CuIrTi2Hf2 (space group P4/mmm)
functional: AM05
remark: doubtful: it includes the strain energy of another functional's geometry
enthalpy of formation: -0.4 eV per atom

Al2Cu2ZnTe6 (space group P1)
functional: hybrid DFT (HSE06)
remark: doubtful: it includes the strain energy of another functional's geometry
enthalpy of formation: -0.4 eV per atom

Pd3LaGe (space group Imma)
functional: hybrid DFT (HSE06)
enthalpy of formation: -0.9 eV per atom

Al6Ru2Nb (space group Fmmm)
functional: mBEEF
remark: doubtful
enthalpy of formation: -0.5 eV per atom

GaIn7As4P4 (space group Pm)
functional: PET-OMat-S (machine-learned potential)
enthalpy of formation: -0.2 eV per atom

CdZn2Mg2Se4Te (space group Cm), 50% unlike-species pairs, Cm ordering
functional: PET-OMAD-S (machine-learned potential)
enthalpy of formation: -0.8 eV per atom

Pb2HfCaO6 (space group P4mm)
functional: SCAN
enthalpy of formation: -2.3 eV per atom

C10H8Cl2AuI2N2 (space group P-1)
functional: r2SCAN+D3(BJ)-ATM
enthalpy of formation: -0.1 eV per atom

ULi4Na2O6 (space group P-3m1)
functional: GAM
enthalpy of formation: -1.9 eV per atom

Hg2Zn2STe3 (space group R3m)
functional: SevenNet-l3i5 (machine-learned potential)
enthalpy of formation: -0.3 eV per atom

Nb2CuSb3 (space group P-4m2)
functional: SOGGA
enthalpy of formation: -0.3 eV per atom

IrSb3Se3S5 (space group Cm)
functional: r2SCAN-L
remark: doubtful: it includes the strain energy of another functional's geometry
enthalpy of formation: -0.3 eV per atom

ordered Ge0.4Si0.6 (space group Imma)
functional: TM
remark: doubtful: it includes the strain energy of another functional's geometry
enthalpy of formation: 0.0 eV per atom

PtNiSr2O6 (space group P-3m1)
functional: mBEEF
enthalpy of formation: -1.8 eV per atom

AlCdMg6 (space group P4/mmm)
functional: DFT (r2SCAN)
enthalpy of formation: 0.0 eV per atom

PbO2 (space group I41/amd)
functional: RPA@r2SCAN
enthalpy of formation: -0.9 eV per atom
observed: PbO2 (tetragonal, P42/mnm): formation enthalpy -277.4 kJ/mol (298 K)

CdSrF4 (space group Cmcm)
functional: DFT-PBEsol
enthalpy of formation: -2.9 eV per atom

Hg6PbZnSe8 (space group Pm)
functional: DFT (LDA)
remark: doubtful: it includes the strain energy of another functional's geometry
enthalpy of formation: -0.2 eV per atom

Cu2Pd4YSi (space group R-3m)
functional: DFT (r2SCAN)
enthalpy of formation: -0.5 eV per atom

Al2InN2As (space group P3m1)
functional: MS1
remark: doubtful: it includes the strain energy of another functional's geometry
enthalpy of formation: -0.3 eV per atom

ZnCd3STe3 (space group R3m)
functional: DFT (LDA)
remark: doubtful: it includes the strain energy of another functional's geometry
enthalpy of formation: -0.4 eV per atom

Zn3HgSe2Te2 (space group Pmm2)
functional: optB88-vdW
enthalpy of formation: -0.4 eV per atom

Ga2Ru3B2 (space group Cmmm)
functional: DFT (LDA)
remark: doubtful: it includes the strain energy of another functional's geometry
enthalpy of formation: -0.2 eV per atom

IrCoGe2 (space group P21)
functional: optB88-vdW
remark: doubtful: it includes the strain energy of another functional's geometry
enthalpy of formation: -0.1 eV per atom

Pt3Cu2Al (space group Cmmm)
functional: SG4
enthalpy of formation: -0.5 eV per atom

Dy2RePt3Si4 (space group P-4m2)
functional: MACE-MPA-0 (machine-learned potential)
enthalpy of formation: -1.0 eV per atom

RhV (space group Pmma)
functional: N12
enthalpy of formation: -0.3 eV per atom

MgGa2HfO6 (space group R3)
functional: rSCAN
remark: doubtful: it includes the strain energy of another functional's geometry
enthalpy of formation: -2.8 eV per atom

OsRb4O4 (space group C2/m)
functional: mBEEF
remark: doubtful: it includes the strain energy of another functional's geometry
enthalpy of formation: -1.4 eV per atom

TiCsI3 (space group P63/mmc)
functional: DFT-PBEsol
enthalpy of formation: -1.2 eV per atom

V2UO6 (space group C2/m)
functional: OFR2
remark: doubtful: it includes the strain energy of another functional's geometry
enthalpy of formation: -2.8 eV per atom

Pb3SnS2Se2 (space group Pmm2)
functional: SOGGA
enthalpy of formation: -0.5 eV per atom